amorphous-phase Ga2O3, O atom (bonded to 3 Ga; 3.44 Å from the defect) at an O vacancy holding one H (charge -1; as H on metal; the missing O was bonded to 3 Ga; nearest metals Ga at 1.7 Å, Ga at 1.9 Å, Ga at 2.1 Å, Ga at 3.1 Å and Ga at 3.3 Å) by HSE06 on r2SCAN geometries (remark: such values missed their lab check; a learned potential made the glass; metals trap two of the electrons; includes a lasting rearrangement of the glass) => ¹⁷O C_Q 5.96 MHz
amorphous Ga-Zn-O with Ga:Zn = 1:5, O atom (bonded to 4 Zn at 1.92 to 2.07 Å), quenched, defect-free, sample ID 3 by r²SCAN (remark: such values missed their lab check; a learned potential made the glass) => ¹⁷O C_Q 3.47 MHz, quadrupolar asymmetry parameter η_Q 0.25
amorphous In-Zn-O with In:Zn = 1:2, O atom (bonded to 3 Zn; to 1 In and 3 Zn without the defect; 1.61 Å from the defect) at interstitial H (charge +1; as a hydroxyl; nearest metals Zn at 2.2 Å, In at 2.5 Å, In at 2.7 Å, Zn at 2.8 Å and Zn at 2.9 Å) by HSE06 on r2SCAN geometries (remark: such values missed their lab check; a learned potential made the glass) => ¹⁷O C_Q 2.77 MHz
low-density a-InGaZnO4 (ρ = 5.24 g/cm³), O atom (bonded to 2 In and 2 Zn; 2.69 Å from the defect) at an O vacancy with one H 2.4 Å away (charge -1; as H on metal; the missing O was bonded to 1 Ga and 2 Zn; the metals nearest to the vacant site are Zn at 1.5 Å, Ga at 1.6 Å, Zn at 1.6 Å, Zn at 3.5 Å and Ga at 3.6 Å) by LAK on r2SCAN geometries (remark: such values missed their lab check; a learned potential made the glass; metals trap two of the electrons, and in HSE06 such forms are almost never as stable as charge +1) => ¹⁷O C_Q 1.41 MHz
amorphous In-Ga-Zn oxide (In:Ga:Zn = 2:1:2), O atom (bonded to 1 In, 1 Ga and 2 Zn; 3.38 Å from the defect) at an O vacancy (charge +2; the missing O was bonded to 2 In and 1 Zn; nearest metals In at 2.3 Å, Zn at 2.6 Å, Zn at 2.8 Å, In at 2.9 Å and Zn at 3.2 Å) by LAK on r2SCAN geometries (remark: such values missed their lab check; a learned potential made the glass) => ¹⁷O C_Q 2.12 MHz
amorphous Ga-Zn oxide (Ga:Zn = 2:1), O atom (bonded to 2 Ga and 2 Zn; 2.62 Å from the defect) at an O vacancy (charge +2; the missing O was bonded to 3 Ga and 1 Zn; nearest metals Ga at 2.4 Å, Ga at 2.4 Å, Ga at 2.5 Å, Zn at 2.7 Å and Zn at 3.0 Å) by HSE06 on r2SCAN geometries (remark: such values missed their lab check; a learned potential made the glass; includes a lasting rearrangement of the glass) => ¹⁷O C_Q 4.87 MHz
amorphous In-Ga-Zn oxide (In:Ga:Zn = 3:2:1), O atom (neighbours Ga at 1.83 Å (which has 4 O), Zn at 2.07 Å (5 O), In at 2.20 Å (6 O), Ga at 2.32 Å (5 O); 2.97 Å from the defect) at interstitial H (charge -1; as H on metal; nearest metals Ga at 1.6 Å, Ga at 2.9 Å, In at 3.0 Å, Zn at 3.5 Å and Ga at 3.5 Å) by LAK on r2SCAN geometries (remark: such values missed their lab check; a learned potential made the glass; usually not the lowest form at this charge) => ¹⁷O C_Q -2.43 MHz, quadrupolar asymmetry parameter η_Q 0.08
amorphous Ga-Zn-O with Ga:Zn = 1:1, O atom (bonded to 2 Ga and 1 Zn; 2.84 Å from the defect) at an O vacancy (charge 0; the missing O was bonded to 2 Ga and 1 Zn; nearest metals Ga at 1.5 Å, Ga at 1.7 Å, Zn at 2.5 Å, Ga at 3.5 Å and Ga at 3.8 Å) by HSE06 on r2SCAN geometries (remark: such values missed their lab check; a learned potential made the glass) => ¹⁷O C_Q 5.31 MHz
amorphous oxide with a metal composition of In:Ga:Zn = 4:1:1, O atom (bonded to 3 In and 1 Ga; 2.53 Å from the defect) at an O vacancy (charge +2; the missing O was bonded to 2 In, 1 Ga and 1 Zn; nearest metals Zn at 2.2 Å, Ga at 2.3 Å, In at 2.5 Å, In at 2.5 Å and Ga at 3.2 Å) by r²SCAN (remark: such values missed their lab check; a learned potential made the glass; includes a lasting rearrangement of the glass) => ¹⁷O C_Q 2.66 MHz, quadrupolar asymmetry parameter η_Q 0.71
amorphous In-Zn-O with In:Zn = 2:1, O atom (neighbours Zn at 1.92 Å (which has 4 O), In at 2.05 Å (5 O), In at 2.12 Å (5 O); 2.5 Å from the defect) at an O vacancy (charge +2; the missing O was bonded to 3 In and 1 Zn; nearest metals In at 2.3 Å, In at 2.5 Å, In at 2.6 Å, In at 2.8 Å and Zn at 2.9 Å) by HSE06 on r2SCAN geometries (remark: such values missed their lab check; a learned potential made the glass; includes a lasting rearrangement of the glass) => ¹⁷O C_Q 4.98 MHz, quadrupolar asymmetry parameter η_Q 0.50
amorphous In-Ga-Zn oxide (In:Ga:Zn = 1:1:4), O atom (bonded to 1 Ga and 3 Zn; 3.67 Å from the defect) at an O vacancy with one H 4.2 Å away (charge -1; as H on metal; the missing O was bonded to 1 In and 3 Zn; the metals nearest to the vacant site are Ga at 1.5 Å, In at 1.8 Å, Zn at 2.5 Å, Zn at 2.6 Å and Zn at 3.3 Å) by r²SCAN (remark: such values missed their lab check; a learned potential made the glass; metals trap two of the electrons, and in HSE06 such forms are almost never as stable as charge +1) => ¹⁷O C_Q 4.07 MHz, quadrupolar asymmetry parameter η_Q 0.49
amorphous In-Zn-O with In:Zn = 5:1, O atom (bonded to 3 In and 1 Zn; 3.29 Å from the defect) at interstitial H (charge +1; as a hydroxyl; nearest metals In at 2.6 Å, In at 2.7 Å, In at 2.8 Å, In at 2.9 Å and In at 3.0 Å) by r²SCAN (remark: such values missed their lab check; a learned potential made the glass) => ¹⁷O C_Q 2.43 MHz, quadrupolar asymmetry parameter η_Q 0.59
amorphous oxide with a metal composition of In:Ga:Zn = 3:1:1, O atom (bonded to 1 In, 1 Ga and 1 Zn; 3.74 Å from the defect) at an O vacancy with one H 2.7 Å away (charge -1; as H on metal; the missing O was bonded to 2 In and 1 Ga; the metals nearest to the vacant site are In at 1.5 Å, Ga at 1.7 Å, In at 2.9 Å, Zn at 3.2 Å and In at 3.3 Å) by r²SCAN (remark: such values missed their lab check; a learned potential made the glass; metals trap two of the electrons, and in HSE06 such forms are almost never as stable as charge +1; includes a lasting rearrangement of the glass) => ¹⁷O C_Q 5.24 MHz, quadrupolar asymmetry parameter η_Q 0.87
amorphous In-Ga-O with In:Ga = 1:5, O atom (bonded to 3 Ga at 1.83 to 2.12 Å), quenched, defect-free, sample ID 3 by HSE06 on r2SCAN geometries (remark: such values missed their lab check; a learned potential made the glass) => ¹⁷O C_Q 4.79 MHz
amorphous Ga-Zn-O with Ga:Zn = 5:1, O atom (bonded to 3 Ga at 1.83 to 1.88 Å), quenched, defect-free, sample ID 7 by HSE06 on r2SCAN geometries (remark: such values missed their lab check; a learned potential made the glass) => ¹⁷O C_Q 5.98 MHz
amorphous In-Zn oxide (In:Zn = 1:3), O atom (bonded to 4 Zn; 3.73 Å from the defect) at interstitial H (charge +1; as a hydroxyl; nearest metals Zn at 2.3 Å, Zn at 2.5 Å, In at 2.8 Å, In at 2.8 Å and In at 3.0 Å) by LAK on r2SCAN geometries (remark: such values missed their lab check; a learned potential made the glass; includes a lasting rearrangement of the glass) => ¹⁷O C_Q 1.58 MHz